Computed values

## K5CuO2S (space group P4/mmm)
r2SCAN+rVV10 results
bulk elastic modulus: 30 GPa

## K2AuGa (space group P4/nmm)
r2SCAN+rVV10 results
bulk elastic modulus: 13 GPa

## Fe3Pt4Ga (space group P4/mmm)
DFT (r2SCAN) results
bulk elastic modulus: 214 GPa

## Nd2MgNi2 (space group P4/mbm)
DFT (r2SCAN) results
bulk elastic modulus: 65 GPa